Calculations on BaLaAgBr6 (P-6) with hybrid DFT (HSE06) yield a theoretical lowest direct bandgap of 4.42 eV.
With DFT (r2SCAN), we obtain for Bi2Po (P-3m1) a plasmonic quality factor −ε_1/ε_2 at 250 nm of 1.21, an optical reflectance for 250 nm light of 57 %, a light transmittance τ_v of a layer of thickness 10 nm under daylight illumination of 9 % and a difference in %R between polarizations (λ = 250 nm) of 9 points.
Calculations on ScOCl (R-3m, no. 166) with hybrid DFT (HSE06) yield a theoretical band gap of 5.16 eV.
With hybrid DFT (HSE06), we obtain for sodium hafnium chloride (Na2HfCl6) (P-31m, no. 162) a theoretical lowest direct bandgap of 5.56 eV.